r2SCAN with HSE06 band edges gives Mg on Ga's site in Zn3GaAlSe6 [R3] (in the growth that favours it most) (remark: further charges may be stable) an energy of formation for net charge 0 with the electron chemical potential at the VBM of 0.75 eV and an energy of formation for net charge -1 with the electron chemical potential at the VBM of 1.31 eV.

r2SCAN with HSE06 band edges gives an Y-for-Cd substitution in rock-salt CdS [No. 225] (at the allowed chemical potentials that minimize its formation energy) (remark: Its formation energy is below zero at every Fermi level, so either the crystal takes up this defect in bulk, or a competing phase that would limit it isn't listed) an energy of formation for net charge +1 with the electron chemical potential at the VBM of -1.60 eV and an energy of formation for net charge 0 with the electron chemical potential at the VBM of -0.37 eV.

r2SCAN with HSE06 band edges gives a S-for-O substitution in triclinic Ag₂Mo₂O₇ (Wyckoff 2i, x = 0.14, y = 0.75, z = 0.84, at equilibrium with the decomposition phases) (remark: further charges may be stable) an energy of formation for net charge +4 with the electron chemical potential at the VBM of 3.38 eV, an energy of formation for net charge +3 with the electron chemical potential at the VBM of 3.62 eV, an energy of formation for net charge +2 with the electron chemical potential at the VBM of 3.98 eV, an energy of formation for net charge +1 with the electron chemical potential at the VBM of 4.65 eV and an energy of formation for net charge 0 with the electron chemical potential at the VBM of 5.50 eV.

r2SCAN+rVV10 with HSE06 band edges gives antisite Ge on the Si sublattice in Hg₂GeSiAs₄ [No. 82] (at the allowed chemical potentials that minimize its formation energy) an energy of formation for net charge 0 with the electron chemical potential at the VBM of 0.07 eV.